First-principles data

ScRhTe (space group F-43m) was studied in r²SCANh, where its static permittivity equals 18.7.
Within r2SCAN, SrCu₂GeSe₄ (space group Ama2) is found to have a static permittivity of 12.2.
Mg₄TiN₄ (space group P1̄) was studied in r²SCANh, where its static permittivity equals 11.9.
K₃Sc(BO₃)₂ (space group Pnnm) was studied in r²SCAN0, where its static permittivity equals 8.8.
Hg₃BeTe₄ (space group P4̄3m) was studied in r²SCAN+rVV10, where its static permittivity equals 18.8.
Within r2SCAN, ordered ZnTe₀.₇₅S₀.₂₅ (space group Pmn2₁) is found to have a static permittivity of 10.1.
Within HSE06, CdAlSbTe (space group R3m) is found to have a static permittivity of 11.0.
Within r2SCAN, HgCd2Te3 (space group Cc) is found to have a static permittivity of 14.3.
Cd₃BeTe₄ (space group P4̄3m) was studied in HSEsol, where its static permittivity equals 9.7.
Ba4Nb2O9 (space group P321) was studied in HSE06, where its static permittivity equals 18.0.
SrMnSeO6 (space group P312) was studied in r²SCAN+U, with HSE06's ε∞, where its static permittivity equals 10.6.
chalcopyrite silver aluminum telluride was studied in HSE06, where its static permittivity equals 9.0.